First-principles data

## GaCuSi2O6 (R3, #146), biaxially strained by +2% in the (0001) plane, cell otherwise fixed
DFT-PBEsol results
energy relative to the unstrained structure: 11.40 meV per atom
average in-plane stress (tensile positive): 10.89 GPa